First-principles data

HSE06 ΔSCF on r²SCAN+rVV10 geometries run on hydroxylated monoclinic HfO2(001), with 7.6 bridging OH per nm², F atom (bonded to C; F-C 1.34 Å; one of 3 alike) of intact adsorbed hexafluoroacetylacetone (enol), coverage 0.95 per nm² (remark: its lab check passed, but had no case like this; at best metastable, as a reacted form is lower) finished: F 1s binding energy (referenced to the vacuum level of the adsorbate-free surface, calibrated to one measured line) = 693.21 eV
r²SCAN ΔSCF on r²SCAN+rVV10 geometries run on TMS-functionalized α-cristobalite SiO2(101) with 2.4 O-TMS and 2.4 OH per nm², F atom (bonded to Si; one of 2 alike) of intact adsorbed SiF2, adsorption density 0.61 nm⁻² (remark: its lab check passed, but had no case like this; one of several forms of this termination; at best metastable, as a reacted form is lower) finished: F 1s binding energy (referenced to the vacuum level of the adsorbate-free surface, calibrated to one measured line) = 690.68 eV
r²SCAN ΔSCF on r²SCAN+rVV10 geometries run on bare Al(111) slab, F atom (in F4W; bonded to W, and to Al of the surface; one of 3 alike) of the adsorbed product of the step WF5* → WF4* + F* (earlier: WF6 dissociates at its bond to F), adsorption density 0.91 nm⁻² (remark: its lab check passed, but had no case like this; not fully relaxed in its magnetic state; may be in another magnetic state; the product may have lower forms) finished: binding energy of the F 1s photoemission line (zero at the Fermi level, calibrated using one measured line) = 685.43 eV
HSE06 ΔSCF on r²SCAN+rVV10 geometries run on non-crystalline InGaZnO4 carrying 6.9 OH per nm² of surface, F atom (in a molecule with no bond to the surface; bonded to Xe; accepting an H bond from O; one of 2 alike) of intact adsorbed XeF2, adsorption density 0.86 nm⁻² (remark: its lab check passed, but had no case like this; one small patch, and a learned potential made the glass; the surface is metastable, as it has a lower form; at best metastable, as a reacted form is lower; less sure, as electrons probably drifted into a level that the hole pulls down; a charge-transfer final state, so the main line may lie higher) finished: F 1s binding energy (referenced to the vacuum level of the adsorbate-free surface, calibrated to one measured line) = 690.03 eV
r²SCAN ΔSCF on r²SCAN+rVV10 geometries run on fluorinated (111)-oriented bixbyite Y2O3 surface with 3.1 μ-F per nm², surface F atom (bonded to 3 Y; 0.3 Å above the adsorbate-free surface's top heavy atom) beside reacted SiMe3Cl (split into C3H9Si (on O) and Cl (on Y)), adsorption density 0.52 nm⁻² (remark: its lab check passed, but had no case like this; other products may be lower) finished: F 1s binding energy (referenced to the vacuum level of the adsorbate-free surface, calibrated to one measured line) = 688.27 eV
r²SCAN ΔSCF on r²SCAN+rVV10 geometries run on clean TiN(100), F atom (bonded to Ti of the surface; one of 2 alike) of the adsorbed product of the step WF5* → WF4* + F* (earlier: WF6 dissociates at its bond to F), adsorption density 0.86 nm⁻² (remark: its lab check passed, but had no case like this; the product may have lower forms) finished: binding energy of the F 1s photoemission line (zero at the Fermi level, calibrated using one measured line) = 683.96 eV
HSE06 ΔSCF on r²SCAN+rVV10 geometries run on hydroxylated m-ZrO2(-111) at a bridging OH coverage of 4.5 nm⁻², F atom (bonded to Zr of the surface) of reacted CF2 (split into CHFO (with OH from the slab, on Zr) and F (on Zr)), adsorption density 0.75 nm⁻² (remark: its lab check passed, but had no case like this; other products may be lower) finished: F 1s binding energy (referenced to the vacuum level of the adsorbate-free surface, calibrated to one measured line) = 688.36 eV
HSE06 ΔSCF run on monoclinic HfO2(001) slab supported on non-crystalline SiO2, added F atom (bonded to 2 Hf at 2.06 to 2.08 Å with an angle of 149°; 0.8 Å into the monoclinic HfO2 from the interface) at an O vacancy with added 2 F (charge -2; 0.2 Å into the amorphous SiO2 from the interface) in a stack (remark: atoms' shifts narrowly missed their lab check; one small model of the interface; atoms move off their sites) finished: core-level F 1s binding energy (from the valence band maximum of monoclinic HfO2, calibrated to one measured line) = 681.64 eV
HSE06 ΔSCF on r²SCAN+rVV10 geometries run on AlN(0001), with three F for every four top Al atoms, surface F atom (bonded to Al; 0.1 Å below the adsorbate-free surface's top heavy atom; F-Al 1.67 Å) beside intact adsorbed HCl, coverage 1.00 per nm² (remark: its lab check passed, but had no case like this; the slab has an unscreened polarization field; the slab's own field lowers the top's lines by roughly 0.55 eV against the substrate's; at best metastable, as a reacted form is lower; a bond of the surface opens) finished: F 1s binding energy (referenced to the vacuum level of the adsorbate-free surface, calibrated to one measured line) = 690.34 eV
PBEsol ΔSCF on r²SCAN+rVV10 geometries run on clean cubic TaN(100) in a distorted geometry, F atom (bonded to C; one of 2 alike) of intact adsorbed CHF3, adsorption density 0.65 nm⁻² (remark: its lab check passed, but had no case like this; the thin slab distorts; the surface is metastable, as it has a lower form; the slab is probably too thin, so it may be 0.4 eV off; the hole is probably overscreened in this small cell) finished: binding energy of the F 1s photoemission line (zero at the Fermi level, calibrated using one measured line) = 689.71 eV
PBEsol ΔSCF on HSE06 geometries run on La-incorporated HfO2/SiO2 on Si(001), added F atom (bonded to 1 Si at 1.59 Å; 0.9 Å into the amorphous SiO2 from the Si/SiO2 interface at the channel's lower face) at a Si dangling bond (backed by two Si and one O) with added F (charge 0; 0.2 Å into the amorphous SiO2 from the Si/SiO2 interface at the channel's lower face) in a stack (remark: atoms' shifts narrowly missed their lab check; one small model of the interface) finished: Si-VBM-referenced F 1s binding energy Eb with single-line calibration to experiment = 685.66 eV
r²SCAN ΔSCF on r²SCAN+rVV10 geometries run on clean a-Al2O3 slab, F atom (bonded to W; one of 4 alike) of intact adsorbed WF6, adsorption density 0.90 nm⁻² (remark: its lab check passed, but had no case like this; one small patch, and a learned potential made the glass; partly dissociated, with a bond stretched by over 18%; at best metastable, as a reacted form is lower; less sure, as electrons probably drifted into a level that the hole pulls down) finished: F 1s binding energy (referenced to the vacuum level of the adsorbate-free surface, calibrated to one measured line) = 691.71 eV